r2SCAN + spin-orbit coupling gives ThHfFe2H6 in R-3m a valence spin splitting of 0.00 meV, a valence spin splitting coefficient α of 0.00 eV Å, a conduction spin splitting of 0.00 meV and a conduction spin splitting coefficient α of 0.00 eV Å.

r2SCAN+rVV10 predicts that KH3Se2O6 in P2_1/c has a nearest neighbours (H–O) of 1.00 Å, a nearest neighbours (Se–O) of 1.65 Å and a nearest neighbours (K–O) of 2.69 Å.

r²SCAN gives AlPt2Sr2Li in Ibam an electrons per atom (filled shells, Pt 5d) of 9.4, a band centre from the Fermi level (filled shells, Pt 5d) of -3.18 eV, an electrons per atom (filled shells, Al 3p) of 2.2 and a band centre from the Fermi level (filled shells, Al 3p) of -3.68 eV.

r2SCAN+rVV10 predicts that AgTeO2F in P21/m has a field gradient Vzz (Ag) of -4.07 ×10²¹ V/m², a field gradient's asymmetry (Ag) of 0.80, a field gradient Vzz (Te) of -68.0 ×10²¹ V/m², a field gradient's asymmetry (Te) of 0.01, a field gradient Vzz (F) of 6.30 ×10²¹ V/m² and a field gradient's asymmetry (F) of 0.77.

r2SCAN+rVV10 gives PaHgAgBr6 in P-31c a mean Bader charge (Ag) of 0.53 e, a mean Bader charge (Hg) of 0.06 e, a mean Bader charge (Pa) of 2.42 e and a mean Bader charge (Br) of -0.50 e.

r²SCAN predicts that Ir3NbHf4 in I4/mmm has an elastic constant (C11) of 311 GPa, an elastic constant (C12) of 157 GPa, an elastic constant (C13) of 136 GPa, an elastic constant (C33) of 334 GPa, an elastic constant (C44) of 73.4 GPa and an elastic constant (C66) of 64.1 GPa.

r²SCAN gives Pt2CaSb2 in P2_1/m a resistivity times mean free path along worst axis of 43.0 ×10⁻¹⁶ Ω m².

r2SCAN+U+rVV10 gives Co3Tl2Br8 in C2/m a volume of 29.6 Å³/atom.

r²SCAN predicts that AuZr2Ge2 in P4/mbm has a plasma frequency of 2.71 eV, a rms Fermi velocity of 3.99 ×10⁵ m/s, a resistivity times mean free path of 28.5 ×10⁻¹⁶ Ω m², a lowest plasma frequency of 2.04 eV, a highest plasma frequency of 3.70 eV and a resistivity times mean free path along best axis of 16.0 ×10⁻¹⁶ Ω m².

r²SCAN gives Ho2Si4CN6 in P2_1/c an elastic constant (C46) of 1.4 GPa.

r²SCAN predicts that Al6TiSc5 in Immm has a resistivity times mean free path along worst axis of 38.5 ×10⁻¹⁶ Ω m².

r2SCAN + spin-orbit coupling predicts that PtNi2CoSc4 in R-3m has an orbital moments (spins along c, Co) of 0.047 μB, an orbital moments (spins along c, Ni) of 0.031 μB, an orbital moments (spins along a, Co) of 0.047 μB and an orbital moments (spins along a, Ni) of 0.031 μB.

r²SCAN predicts that Cu10YLa in Pmmm has a unscreened plasma energy of free electrons of 4.98 eV, a least unscreened plasma energy over polarisations of 3.87 eV, a lowest plasmon of 9.62 eV, a plasmonic quality −ε1/ε2 at 633 nm of 0.82, a sunlight absorbed by an opaque piece of 31 % and a daylight through a 10 nm film of 40 %.

r²SCAN predicts that Zn2Pd9Ta in P4/mmm has a resistivity times mean free path along worst axis of 22.0 ×10⁻¹⁶ Ω m².

r²SCAN gives ZnPt2Ba6 in P-31m a volume of 46.9 Å³/atom.

r2SCAN+U gives K2CuCr2O8·2H2O in P-1 a quadrupole coupling size (Cu) of 101 MHz, a highest NQR line (Cu) of 50.5 MHz, a field gradient Vzz (Cr) of -1.35 ×10²¹ V/m², a field gradient's asymmetry (Cr) of 0.39, a quadrupole coupling size (Cr) of 4.89 MHz and a highest NQR line (Cr) of 2.50 MHz.